[r2SCAN] Hf3Ge [P42/n], (120) slab: work function = 3.8 eV
[r2SCAN] Ru7Ti6Mg [R-3], (3-1-21) slab: work function = 3.9 eV
[r2SCAN+rVV10] Au2K [P6/mmm], (0001) slab: work function = 1.7 eV
[r2SCAN] Mo2GaC MAX phase [P63/mmc], (10-12) surface: work function = 3.9 eV
[r2SCAN] NiCo3 [P63/mmc], (30-31) slab: work function = 4.8 eV
[r2SCAN] PtZrSi [Pnma], (210) slab: work function = 4.3 eV
[r2SCAN] Au2Ag7 [P-31m], (2-1-11) slab: work function = 4.6 eV
[r2SCAN] Sn3GaPd2 [Pcca], (120) slab: work function = 4.4 eV
[r2SCAN] NiLuSi2 [Cmcm], (001) slab, spin-paired calculation: work function = 4.3 eV
[r2SCAN] Sc8Ti13C19 [P-3], (12-32) surface: work function = 4.3 eV
[r2SCAN] Ta2HfC2 [P-3m1], (01-12) slab: work function = 3.8 eV
[r2SCAN] hexagonal nickel(II) telluride, (10-11) slab, spin-paired calculation: work function = 4.7 eV
[rev-vdW-DF2] SnTe2 [P-3m1], (01-12) surface: work function = 5.0 eV
[r2SCAN] CaNiGa2 [Cmcm], (041) surface, no spin: work function = 3.5 eV
[RPBE] BiSn4In [C2/m], (112) slab: work function = 3.8 eV
[r2SCAN] V4Mn2CoSi [R-3m], (11-20) surface: work function = 4.4 eV